Simulation summary

MoS2 (molybdenum disulphide), 2D sheet, uniaxially strained by -1% along a shortest lattice vector by LDA => ionization potential 6.19 eV
Cd2SSe (Cm) by PBEsol => hole mass (harmonic mean over directions) 0.235 m_e